DFT results

Calculations on Mg4In5Ga (P-1) with r2SCAN yield a formation energy from the elements of -0.09 eV/atom. With r2SCAN, we obtain for the rubidium platinum oxide Rb3PtO4 (I4/mmm) a crystal density of 5.32 g cm⁻³ and a formation energy with respect to competing phases of -33 meV atom⁻¹. Calculations on potassium metatitanate (Cmcm) with derived from AMSET without the carriers' screening of phonons (r²SCAN's bands fitted to HSE06's, with spin-orbit coupling), and from the phonons' Boltzmann equation (r²SCAN+U) yield a figure of merit zT at room temperature and optimal hole doping, with κ_l from first principles of 0.018. Calculations on ScSbS3 (P21/m) with HSE06 with spin-orbit coupling yield a calculated band gap of 1.31 eV.